{"compound": "HfAuCu4", "space_group": "F-43m", "system": "+1% biaxial strain in the (001) plane", "method": "HSE06", "lowest optical phonon at the zone centre (negative if imaginary) [cm⁻¹]": 91.85}
{"compound": "vanadium dioxide(R)", "system": "biaxially strained by +1.5% in the (110) plane", "method": "r2SCAN", "density of states within about 0.2 eV of the Fermi level [states/eV per atom]": 0.477, "spin polarisation near the Fermi level [%]": 100, "largest spin moment on one atom [μB]": 1.005, "energy relative to the unstrained cell [meV/atom]": 8.117, "mean in-plane stress, positive in tension [GPa]": 8.479}
{"compound": "Ga1 O1 Sc3", "space_group": "No. 221", "method": "r2SCAN-L", "volume [Å³ per atom]": 16.3}
{"compound": "As1 B4 P1 Sb2", "space_group": "No. 160", "method": "HSE06", "computed band gap [eV]": 1.07}
{"compound": "N1 Pt1 V3", "space_group": "No. 221", "method": "vdW-DF3-opt2", "lowest optical phonon at the zone centre (negative if imaginary) [cm⁻¹]": 149.7}
{"compound": "Mg2 Se3 Te1 Zn2", "space_group": "No. 160", "method": "r2SCAN", "energy of formation [eV per atom]": -1.07}
{"compound": "K1 Li1 Te2 Zn1", "space_group": "No. 156", "method": "SCAN0", "computed smallest direct gap [eV]": 2.547}
{"compound": "Ir2 O8 Ru1 V1", "space_group": "No. 71", "method": "PBEsol+U", "remark": "doubtful: the run may have ended in a false, metastable or unconverged electronic or spin state", "net moment [μB per atom]": 0.01}
{"compound": "ordered In0.8Al0.2P", "space_group": "No. 160", "method": "r2SCAN", "mean electron mass [electron masses]": 0.10}
{"compound": "Ni3Ga", "space_group": "Pm-3m", "method": "PBEsol", "density of states within about 0.4 eV of the Fermi level [states/eV per atom]": 1.012, "spin polarisation near the Fermi level [%]": -26.87, "highest zone-centre vibration of the computed cell [cm⁻¹]": 287.4, "largest spin moment on one atom [μB]": 0.269}
{"compound": "Ag2 Au1 Sr1", "space_group": "No. 160", "method": "r2SCAN", "density of states within about 0.2 eV of the Fermi level [states/eV per atom]": 0.309, "mean Fermi velocity [10⁵ m/s]": 7.998, "Drude plasma energy (mean over directions) [eV]": 5.002, "Drude plasma energy (in the basal plane) [eV]": 5.572, "Drude plasma energy (along c) [eV]": 3.604, "resistivity times mean free path, ρλ (mean over directions) [10⁻¹⁶ Ω m²]": 18.02}
{"compound": "ordered Ge0.3Si0.7", "space_group": "No. 160", "system": "biaxially strained by -0.75% in the (0001) plane", "method": "HSE06", "computed smallest direct gap [eV]": 1.969, "energy relative to the unstrained cell [meV/atom]": 1.630, "mean in-plane stress, positive in tension [GPa]": -1.689}